Computed values

We ran r²SCAN+rVV10 on monoclinic Sr4Au2Bi5 (P2/m) and found that its resistivity times mean free path along worst axis is 44.8 ×10⁻¹⁶ Ω m².